At the r²SCAN level, ordered Ta0.5Nb0.5Mo2 (Cmmm, no. 65) shows a volume of 16.3 Å^3/atom.